1. amorphous GaZnO_x (Ga/Zn = 5/1), O atom (bonded to 3 Ga at 1.82 to 1.94 Å), defect-free, quenched sample 2: r2SCAN with semicore states (remark: such values missed their lab check; a learned potential made the glass) quadrupole coupling C_Q of ¹⁷O 4.70 MHz
2. amorphous mixed oxide of indium, gallium and zinc in the atomic proportions 3:1:2, O atom (bonded to 3 In; 2.68 Å from the defect) at interstitial H (charge -1; as H on metal; nearest metals Ga at 1.6 Å, In at 2.2 Å, Zn at 3.2 Å, Zn at 3.3 Å and Zn at 3.3 Å): LAK on r2SCAN geometries (remark: such values missed their lab check; a learned potential made the glass; usually not the lowest form at this charge) quadrupole coupling C_Q of ¹⁷O 4.85 MHz
3. amorphous InGaZnO4 of low density (4.75 g/cm³), O atom (bonded to 1 In, 1 Ga and 1 Zn; 3.51 Å from the defect) at an O vacancy (charge 0; the missing O was bonded to 1 In and 2 Ga; nearest metals Ga at 1.5 Å, In at 1.9 Å, Ga at 2.7 Å, Zn at 3.2 Å and Zn at 3.3 Å): HSE06 on r2SCAN geometries (remark: such values missed their lab check; a learned potential made the glass) quadrupole coupling C_Q of ¹⁷O 5.36 MHz
4. amorphous mixed oxide of indium, gallium and zinc in the atomic proportions 1:2:1, O atom (bonded to 1 In, 2 Ga and 1 Zn; 3.04 Å from the defect) at interstitial H (charge +1; as a hydroxyl; nearest metals Ga at 2.4 Å, Ga at 2.4 Å, Zn at 2.4 Å, Ga at 2.7 Å and Zn at 2.9 Å): LAK on r2SCAN geometries (remark: such values missed their lab check; a learned potential made the glass) quadrupole coupling C_Q of ¹⁷O -1.64 MHz
5. amorphous mixed oxide of indium, gallium and zinc in the atomic proportions 2:2:1, O atom (bonded to 2 In, 1 Ga and 1 Zn; 2.77 Å from the defect) at interstitial H (charge -1; as H on metal; nearest metals In at 1.8 Å, In at 2.0 Å, Ga at 2.8 Å, In at 3.1 Å and Zn at 3.2 Å): DFT (r2SCAN) (remark: such values missed their lab check; a learned potential made the glass; usually not the lowest form at this charge) quadrupole coupling C_Q of ¹⁷O 3.23 MHz, field-gradient asymmetry η 0.86
6. amorphous mixed oxide of indium, gallium and zinc in the atomic proportions 5:1:6, O atom (bonded to 2 In and 1 Zn; 2.68 Å from the defect) at interstitial H (charge -1; as a hydroxyl; nearest metals In at 2.6 Å, Zn at 2.6 Å, In at 2.7 Å, Zn at 2.7 Å and In at 2.8 Å): LAK on r2SCAN geometries (remark: such values missed their lab check; a learned potential made the glass; the structure isn't a minimum in HSE06; it may ionize in a larger cell; metals trap two of the electrons, and in HSE06 such forms are almost never as stable as charge +1) quadrupole coupling C_Q of ¹⁷O 4.72 MHz
7. amorphous mixed oxide of indium, gallium and zinc in the atomic proportions 1:3:2, O atom (bonded to 1 In, 1 Ga and 2 Zn; 2.60 Å from the defect) at an O vacancy holding two H (charge +2; as one H on metal and a hydroxyl; the missing O was bonded to 1 Ga and 3 Zn; nearest metals Ga at 1.7 Å, Zn at 2.1 Å, Zn at 2.2 Å, Zn at 2.7 Å and Ga at 3.0 Å): DFT (r2SCAN) (remark: such values missed their lab check; a learned potential made the glass; includes a lasting rearrangement of the glass) quadrupole coupling C_Q of ¹⁷O -3.71 MHz, field-gradient asymmetry η 0.86
8. amorphous mixed oxide of indium, gallium and zinc in the atomic proportions 4:2:3, O atom (bonded to 1 In, 1 Ga and 1 Zn; 3.55 Å from the defect) at an O vacancy (charge 0; the missing O was bonded to 2 In and 1 Ga; nearest metals Ga at 1.4 Å, In at 1.8 Å, In at 2.3 Å, Zn at 2.7 Å and Zn at 3.4 Å): LAK on r2SCAN geometries (remark: such values missed their lab check; a learned potential made the glass) quadrupole coupling C_Q of ¹⁷O 5.57 MHz
9. amorphous In-Ga-Zn oxide (In:Ga:Zn = 2:1:1), O atom (bonded to 3 In; 3.72 Å from the defect) at an O vacancy (charge +2; the missing O was bonded to 2 In and 1 Ga; nearest metals In at 2.3 Å, Ga at 2.4 Å, In at 2.4 Å, In at 2.7 Å and Ga at 3.5 Å): HSE06 on r2SCAN geometries (remark: such values missed their lab check; a learned potential made the glass; includes a lasting rearrangement of the glass) quadrupole coupling C_Q of ¹⁷O 3.96 MHz
10. amorphous In2O3, O atom (bonded to 3 In; 3.32 Å from the defect) at an O vacancy holding one H (charge +1; as H on metal; the missing O was bonded to 3 In; nearest metals In at 1.6 Å, In at 2.2 Å, In at 2.4 Å, In at 3.1 Å and In at 3.8 Å): HSE06 on r2SCAN geometries (remark: such values missed their lab check; a learned potential made the glass; includes a lasting rearrangement of the glass) quadrupole coupling C_Q of ¹⁷O 5.55 MHz
11. amorphous InGaO_x (In/Ga = 3/1), O atom (bonded to 4 In; 3.02 Å from the defect) at an O vacancy holding two H (charge +2; as one H on metal and a hydroxyl; the missing O was bonded to 2 In and 2 Ga; nearest metals Ga at 2.0 Å, In at 2.2 Å, Ga at 2.2 Å, In at 2.7 Å and Ga at 3.4 Å): HSE06 on r2SCAN geometries (remark: such values missed their lab check; a learned potential made the glass; the sign means little, as η is near 1) quadrupole coupling C_Q of ¹⁷O -1.93 MHz
12. amorphous Ga2O3, O atom (bonded to 3 Ga; 3.01 Å from the defect) (the lower in coupling of 2 such) at an O vacancy holding two H (charge 0; as two H on metals; the missing O was bonded to 3 Ga; nearest metals Ga at 1.8 Å, Ga at 1.8 Å, Ga at 2.5 Å, Ga at 3.1 Å and Ga at 3.5 Å): LAK on r2SCAN geometries (remark: such values missed their lab check; a learned potential made the glass) quadrupole coupling C_Q of ¹⁷O 5.15 MHz
13. amorphous InZnO_x (In/Zn = 1/1), O atom (bonded to 4 In at 2.12 to 2.57 Å), defect-free, quenched sample 2: HSE06 on r2SCAN geometries (remark: such values missed their lab check; a learned potential made the glass) quadrupole coupling C_Q of ¹⁷O 2.91 MHz
14. amorphous InGaO_x (In/Ga = 1/5), O atom (bonded to 1 In and 2 Ga; 3.48 Å from the defect) at an O vacancy holding two H (charge 0; as two H on metals; the missing O was bonded to 3 Ga; nearest metals Ga at 2.0 Å, Ga at 2.0 Å, Ga at 2.5 Å, Ga at 3.2 Å and Ga at 3.6 Å): DFT (r2SCAN) (remark: such values missed their lab check; a learned potential made the glass) quadrupole coupling C_Q of ¹⁷O 6.10 MHz, field-gradient asymmetry η 0.10
15. amorphous GaZnO_x (Ga/Zn = 2/1), O atom (bonded to 2 Ga and 1 Zn; 3.58 Å from the defect) at interstitial H (charge -1; as a hydroxyl; nearest metals Ga at 2.4 Å, Zn at 2.4 Å, Ga at 2.7 Å, Ga at 2.9 Å and Ga at 2.9 Å): DFT (r2SCAN) (remark: such values missed their lab check; a learned potential made the glass; metals trap two of the electrons, and in HSE06 such forms are almost never as stable as charge +1; includes a lasting rearrangement of the glass; the sign means little, as η is near 1) quadrupole coupling C_Q of ¹⁷O -5.58 MHz, field-gradient asymmetry η 0.92
16. amorphous Ga-Zn oxide (Ga:Zn = 1:2), O atom (bonded to 1 Ga and 2 Zn; 3.35 Å from the defect) at interstitial H (charge -1; as a hydroxyl; nearest metals Zn at 2.5 Å, Zn at 2.7 Å, Zn at 2.8 Å, Ga at 2.9 Å and Ga at 3.0 Å): HSE06 on r2SCAN geometries (remark: such values missed their lab check; a learned potential made the glass; it may ionize in a larger cell; metals trap two of the electrons, and in HSE06 such forms are almost never as stable as charge +1) quadrupole coupling C_Q of ¹⁷O 5.26 MHz
17. amorphous mixed oxide of indium, gallium and zinc in the atomic proportions 1:3:6, O atom (bonded to 1 In, 1 Ga and 2 Zn; 2.42 Å from the defect) at interstitial H (charge -1; as H on metal; nearest metals Zn at 1.6 Å, Zn at 1.7 Å, Ga at 2.3 Å, Zn at 2.8 Å and In at 3.1 Å): DFT (r2SCAN) (remark: such values missed their lab check; a learned potential made the glass; usually not the lowest form at this charge) quadrupole coupling C_Q of ¹⁷O -2.60 MHz, field-gradient asymmetry η 0.71
18. amorphous In-Ga-Zn oxide (In:Ga:Zn = 4:1:1), O atom (bonded to 1 In and 2 Ga at 1.89 to 2.06 Å), defect-free, quenched sample 2: DFT (r2SCAN) (remark: such values missed their lab check; a learned potential made the glass; the sign means little, as η is near 1) quadrupole coupling C_Q of ¹⁷O -4.62 MHz, field-gradient asymmetry η 0.90
19. amorphous InZnO_x (In/Zn = 5/1), O atom (bonded to 3 In and 1 Zn; 3.67 Å from the defect) at interstitial H (charge +1; as a hydroxyl; nearest metals In at 2.4 Å, Zn at 2.5 Å, In at 2.6 Å, Zn at 2.9 Å and In at 3.2 Å): DFT (r2SCAN) (remark: such values missed their lab check; a learned potential made the glass) quadrupole coupling C_Q of ¹⁷O 2.69 MHz, field-gradient asymmetry η 0.39
20. amorphous InZnO_x (In/Zn = 1/5), O atom (bonded to 1 In and 3 Zn; 3.87 Å from the defect) at interstitial H (charge +1; as a hydroxyl; nearest metals Zn at 2.4 Å, Zn at 2.5 Å, Zn at 2.5 Å, Zn at 2.6 Å and Zn at 2.7 Å): HSE06 on r2SCAN geometries (remark: such values missed their lab check; a learned potential made the glass; includes a lasting rearrangement of the glass) quadrupole coupling C_Q of ¹⁷O -1.64 MHz
21. amorphous InZnO_x (In/Zn = 1/3), O atom (bonded to 1 In and 2 Zn; to 1 In and 3 Zn without the defect; 3.29 Å from the defect) at interstitial H (charge -1; as a hydroxyl; nearest metals Zn at 2.3 Å, Zn at 2.3 Å, Zn at 2.4 Å, Zn at 2.5 Å and Zn at 2.7 Å): DFT (r2SCAN) (remark: such values missed their lab check; a learned potential made the glass; it may ionize in a larger cell; metals trap two of the electrons, and in HSE06 such forms are almost never as stable as charge +1; includes a lasting rearrangement of the glass) quadrupole coupling C_Q of ¹⁷O 4.32 MHz, field-gradient asymmetry η 0.63
22. amorphous mixed oxide of indium, gallium and zinc in the atomic proportions 2:1:3, O atom (bonded to 2 In, 1 Ga and 1 Zn; to 1 Ga and 2 Zn without the defect; 3.49 Å from the defect) at an O vacancy (charge 0; the missing O was bonded to 1 In, 1 Ga and 2 Zn; nearest metals Ga at 1.7 Å, In at 1.9 Å, Zn at 2.0 Å, Zn at 2.6 Å and Ga at 2.8 Å): LAK on r2SCAN geometries (remark: such values missed their lab check; a learned potential made the glass; it may ionize in a larger cell) quadrupole coupling C_Q of ¹⁷O -2.35 MHz
23. amorphous In-Zn oxide (In:Zn = 2:1), O atom (bonded to 3 In; 2.42 Å from the defect) at interstitial H (charge -1; as H on metal; nearest metals In at 1.8 Å, In at 2.1 Å, In at 2.7 Å, Zn at 3.1 Å and Zn at 3.4 Å): DFT (r2SCAN) (remark: such values missed their lab check; a learned potential made the glass; usually not the lowest form at this charge; the sign means little, as η is near 1) quadrupole coupling C_Q of ¹⁷O 4.54 MHz, field-gradient asymmetry η 0.90
24. amorphous InGaO_x (In/Ga = 1/2), O atom (bonded to 1 In and 3 Ga; 3.27 Å from the defect) at an O vacancy (charge +2; the missing O was bonded to 1 In and 2 Ga; nearest metals Ga at 1.7 Å, Ga at 1.9 Å, In at 2.2 Å, In at 3.2 Å and Ga at 3.5 Å): HSE06 on r2SCAN geometries (remark: such values missed their lab check; a learned potential made the glass) quadrupole coupling C_Q of ¹⁷O -2.25 MHz
25. amorphous mixed oxide of indium, gallium and zinc in the atomic proportions 2:1:2, O atom (bonded to 2 In and 2 Ga; 2.49 Å from the defect) at an O vacancy holding one H (charge +1; as H on metal; the missing O was bonded to 1 In and 2 Ga; nearest metals Ga at 2.1 Å, Ga at 2.4 Å, In at 2.7 Å, Zn at 3.2 Å and Zn at 3.2 Å): DFT (r2SCAN) (remark: such values missed their lab check; a learned potential made the glass) quadrupole coupling C_Q of ¹⁷O 3.99 MHz, field-gradient asymmetry η 0.77
26. amorphous mixed oxide of indium, gallium and zinc in the atomic proportions 1:1:2, O atom (bonded to 1 Ga and 2 Zn; 3.00 Å from the defect) at interstitial H (charge +1; as a hydroxyl; nearest metals In at 2.5 Å, Zn at 2.5 Å, Zn at 2.5 Å, Ga at 2.9 Å and In at 3.2 Å): DFT (r2SCAN) (remark: such values missed their lab check; a learned potential made the glass) quadrupole coupling C_Q of ¹⁷O 4.34 MHz, field-gradient asymmetry η 0.80